With r2SCAN+rVV10, we obtain for H2 adsorbed on a full inhibitor layer of acetylacetone (enol) (bound by Hacac → C5H7O2* + ½ H2; 3.4 per nm²) on pristine TiN(100) (slab cell with a surface area of 1.78 nm²) a shortest distance from the molecule's H to the surface's Ti of 2.12 Å and a net Bader charge of the adsorbed molecule of 0.00 e.